DFT results

With PBEsol ΔSCF on r2SCAN+rVV10 geometries, we obtain for a Si atom (bonded to 4 Cl, and to Ir of the surface) of intact adsorbed SiCl4 on bare Ir(111) (coverage 0.98 per nm²) (remark: not checked against measurements; at best metastable, as a reacted form is lower) a Si 2p3/2 binding energy shift relative to Si bonded to 4 Cl in gas-phase SiCl₄, with the work function of the adsorbate-free surface added of -2.92 eV.

With r2SCAN on HSE06 geometries, we obtain for Coᵢ in monoclinic HfO₂ (P2₁/c) (charge +2, spin 1/2, about Ci symmetry, nucleus: Co with 4 O at 1.87 to 1.89 Å and 2 Hf at 2.53 Å, part of the defect and with the most spin) a Voronoi spin population of the atom of 1.009 electrons.

Calculations on Mo on Cu's site in CuAl2 (I4/mcm) with LAK + defect scattering theory (remark: not checked against measurements) yield a Δρ_0,avg/c in the dilute limit of 18.8 μΩ cm per at.%.

With RPBE on rescaled r2SCAN geometries, we obtain for a freestanding (110) thin film (t = 2.99 nm) of TiN (Fm3̄m) (20 atomic layers, 300 K, current along [1-10]) (remark: not checked against measurements) a ballistic electrical conductance per unit transverse length of 31.3 G₀/nm, a ballistic conductance per unit cross-sectional area of 0.802 ×10¹⁵ S/m², a per-area ballistic conductance ratio (G/A)/(G/A)_bulk of 0.652 and a conductivity relative to bulk at the same constant relaxation time of 0.461.

Calculations on the etch step (*O)3HfF + HCl(g) → (*O)2HfClF···*OH (HCl adding across the Hf-O back bond; Hf in place of the reacting Si atom) on hydroxylated (101) face of α-cristobalite (SiO₂) bearing 4.9 Q³ silanols per nm² (1.63 nm² cell) with r2SCAN+rVV10 (remark: this method missed its lab check on barriers) yield a ΔE‡ measured from the separated reactants of -0.28 eV and a reverse activation energy of 0.48 eV.

With r2SCAN + defect scattering theory, we obtain for off-center N_Si in VSi₂ (P6₂22) (remark: not checked against measurements; only the initial slope, as a whole at.% may add far less) a Δρ_0,avg/c in the dilute limit of 69.3 μΩ cm per at.%, a residual resistivity increase per at.% of defects along [100], dilute limit of 77.9 μΩ cm per at.% and a dilute-limit defect resistivity per at.% for current along c of 52.0 μΩ cm per at.%.

With harmonic transition-state theory on rev-vdW-DF2, we obtain for the reaction Ru(cyclo[CCHCHCHCH])(Cp)* → Ru(Cp)* + cyclo[CCHCHCHCH]* on Ru(0001) (remark: this method missed its lab check on barriers) a log10 of the forward rate constant in s⁻¹ at 200 °C of 4.9, a log10 of the forward rate constant in s⁻¹ at 300 °C of 6.3, a log10 of the forward rate constant in s⁻¹ at 400 °C of 7.4 and a 300 °C reverse rate constant per site at unit coverages, log10(k/s⁻¹) of 9.4.

With ωB97M-V//ωB97X-D3(BJ), we obtain for gaseous Cu(CO) (name: carbonylcopper) (remark: a ground state's spin is unsure) an energy change of the anion on relaxation from the neutral geometry (anion consists of weakly bound fragments) of -0.27 eV.

Calculations on V_O defect in amorphous Ga-Zn oxide, Ga/Zn = 1/2 with DFT (r2SCAN) (remark: a learned potential made the glass; not checked against measurements) yield an inter-site standard deviation of the lowest single-step vacancy migration energy, charge +2 of 0.31 eV.

With r2SCAN on r2SCAN+rVV10 cells, we obtain for organosilicate glass (SiCOH) with two methyl groups to three Si (remark: the glass is a bond-switching model) a static dielectric constant of 3.08 and an electronic dielectric constant of 2.09.

With HISS, we obtain for O on N's site in β-Si3N4 (P63/m) (on the N site with 3 Si neighbours at a mean 1.73 Å, net spin 0 μB at charge +1 and 1 μB at charge 0) (remark: one charge is never the lowest (negative U); one vibration describes it poorly; such values missed their lab check) a Huang–Rhys factor for lattice relaxation after the charge-state change 0 → +1, evaluated in charge state +1 of 46, an effective phonon energy at charge +1, +1/0 configuration coordinate of 60 meV, an effective phonon energy at charge 0, +1/0 configuration coordinate of 40 meV and a PL FWHM (0 K, hole capture, initial charge 0) of 0.58 eV.

With r2SCAN+rVV10, we obtain for a single Mo adatom on bare β-Mo2N(001) (unreacted with the surface) (remark: this method missed its lab check; the slab's magnetism may be an artefact) a binding energy relative to the free atom (positive = bound) of 3.61 eV.